| Formula | Method | Remark | Result |
|---|---|---|---|
| the reaction TiI4* + AlH3* → AlH3I* + TiI3* on Al-terminated γ-TiAl(110) | harmonic transition-state theory on RPBE//rev-vdW-DF2 | may include the slab's own magnetism; an adsorbed state has a lower form, perhaps behind a barrier; only an estimate, as no saddle converged; further bonds break past the saddle | log10 of the forward rate constant in s⁻¹ (200 °C, per site at unit coverages) 11.1; log10 of the forward rate constant in s⁻¹ (300 °C, per site at unit coverages) 11.2; log10 of the forward rate constant in s⁻¹ (400 °C, per site at unit coverages) 11.2 |
| surface reaction CH3C(C)CH(ads) + O(ads) → CH2C(C)CH(ads) + OH(ads) on Ru(10-15) | harmonic transition-state theory on optB88-vdW//rev-vdW-DF2 | the same calculation in rev-vdW-DF2 missed its lab check on barriers | log10 of the forward rate constant in s⁻¹ (200 °C, per site at unit coverages) -2.3; log10 of the forward rate constant in s⁻¹ (300 °C, per site at unit coverages) 0.3; log10 of the forward rate constant in s⁻¹ (400 °C, per site at unit coverages) 2.1; log10 of the backward rate constant in s⁻¹ (300 °C, per site at unit coverages) 6.4 |
| SiICH2CHCH2* decomposition to CH2CHCH2* + SiI* on an Ni-terminated δ-Ni2Si(100) slab with axes labelled so that b < a < c | harmonic transition-state theory on r²SCAN+rVV10//rev-vdW-DF2 | the same calculation in rev-vdW-DF2 missed its lab check on barriers; the saddle has no imaginary mode on a rigid slab; an earlier saddle may be higher | log10 of the forward rate constant in s⁻¹ (200 °C) 4.2; log10 of the forward rate constant in s⁻¹ (300 °C) 5.8; log10 of the forward rate constant in s⁻¹ (400 °C) 6.9 |
| the reaction cyclo[CH(SiI)CHCHCHCH]* → cyclo[CH(Si)CHCHCHCH]* + I* on Si-terminated tetragonal MoSi2(112) | harmonic transition-state theory on r²SCAN+rVV10//rev-vdW-DF2 | the same calculation in rev-vdW-DF2 missed its lab check on barriers; close to its periodic image, so may depend on the cell's size; the saddle is mainly another motion than the bond's breaking | log10 of the forward rate constant in s⁻¹ (200 °C) 6.3; log10 of the forward rate constant in s⁻¹ (300 °C) 7.6; log10 of the forward rate constant in s⁻¹ (400 °C) 8.5; log10 of the backward rate constant in s⁻¹ (300 °C, per site at unit coverages) 7.2 |